Simulation summary

r2SCAN+rVV10 on rescaled rev-vdW-DF2 geometries predicts that the Si-terminated (112) slab of tetragonal MoSi$_2$ with H substituted at one Si site 2.5 Å below the surface (vacancy formation included, H at the side of the vacancy) (remark: the same calculation in rev-vdW-DF2 missed its lab check on pure metals; metastable, as a structure with a displaced host atom lies lower) has a substitutional formation energy of H on the Si site relative to ½ H$_2$(g) and bulk Si of 1.76 eV and a segregation energy E$_{seg}$ with respect to the same type of site at a depth of 4.4 Å (negative if this site is favoured) of -0.66 eV. PBEsol on r2SCAN geometries predicts that Sb on Zr's site in amorphous Zr41Si11N48 (mean over sites) (remark: not checked against measurements; a learned potential made the glass) has a formation energy of the substitutional atom, bulk Sb and Zr references of 4.56 eV.